Crystal & Space group & Case & Functional & Remark & Result \\
\hline
rutile iridium(IV) oxide & - & dilute Ir-site Y (Y_Ir) & r2SCAN & - & enthalpy of dissolution per solute atom at saturation 1.74 eV; relaxation volume ΔV_rel 10.5 Å³ per solute atom \\
Na2Se3 & Pnma & Br on Se's site, site 4c at 0.02 0.25 0.65, in the growth that favours it most & r2SCAN with HSE06 band edges & further charges may be stable & energy of defect formation with the Fermi level at the gap centre 0.90 eV \\
BaSrAuO3 & C2/m & (100) surface, ending in 2 O over BaSr & r2SCAN & - & workfunction 1.55 eV \\
β-silver bismuth diselenide & - & Ag-site Sr (Sr_Ag) & HSE06 & further charges may be stable & (0/+1) CTL above the VBM 0.72 eV; (0/+1) CTL below the CBM 0.00 eV \\
lithiowodginite (LiTa3O8) & - & O-site Cl (Cl_O), site 8f at 0.15 0.05 0.06 & r2SCAN with HSE06 band edges & - & emission FWHM at 300 K for hole capture in charge state 0 0.59 eV \\
AgCuNi2F8 & No. 65 & (110) surface plane, terminated by a half layer of AgCu over 2 F & r2SCAN & - & workfunction 6.65 eV \\
NaSmSe2 & No. 166 & Se-site Br (Br_Se) & HSE06 & 4f levels left out & (0/+1) CTL above the VBM 2.50 eV; (0/+1) CTL below the CBM 0.04 eV \\
InAl2P3 & No. 9 & P on the In site (P_In) & DD-RSH-CAM & further charges may be stable & (+1/+2) CTL above the VBM 1.20 eV; (+1/+2) CTL below the CBM 1.27 eV; (0/+1) CTL above the VBM 1.45 eV; (0/+1) CTL below the CBM 1.02 eV \\
fergusonite yttrium orthoniobate & - & O monovacancy (V_O), site 8f at 0.25 0.47 0.2 & r2SCAN with HSE06 band edges & - & number of singly occupied orbitals in the +2 charge state 0.00; number of singly occupied orbitals in the +1 charge state 1; number of singly occupied orbitals in the 0 charge state 0.00; number of singly occupied orbitals in the -1 charge state 1 \\
Cd0.75Zn0.25Te & No. 186 & disordered solid solution & r2SCAN+rVV10 & - & mean nearest-neighbour Zn–Te distance 2.66 Å; mean nearest-neighbour Cd–Te distance 2.82 Å \\
SrBi2O6 & No. 193 & (0001) surface plane, terminated by a half layer of Sr over 3 O & r2SCAN & - & perpendicular relaxation of the outermost strontium atoms away from the slab's central plane -0.56 Å \\
m-zirconium(IV) oxide & - & H–F defect pair (H_i–F_i) & HSE06 & F_i–H_i can rearrange into a lower defect & (0/+1) CTL above the VBM 0.93 eV; (0/+1) CTL below the CBM 4.27 eV; (−2/0) CTL above the VBM 4.36 eV; (−2/0) CTL below the CBM 0.85 eV \\